When the reaction O-H* + HfCl4 → O-HfCl3* + HCl at a full inhibitor layer of 2,2,6,6-tetramethyl-3,5-heptanedione (enol) (bound by Hthd + OH* → C11H19O2* + H2O; 1.4 per nm²), less one molecule per cell, on amorphous SiO2 with 4.1 OH per nm² (1.45 nm² cell) is calculated with HSE06-D3(BJ)//r2SCAN+rVV10 (remark: not checked against measurements; one patch of a glass that a learned potential made; the slab has a lower form), the transition-state level, with the zero of energy at the separated reactants is -1.03 eV, the transition-state energy relative to the adsorbed state is 0.52 eV, the transition-state destabilization by the inhibitor (positive if raised), inhibited minus uninhibited surface at their respective best sites is -0.30 eV, the energy change of reaction from isolated reactants to adsorbed products is -1.14 eV and the reaction energy from the separated reactants to the separated products is -0.78 eV.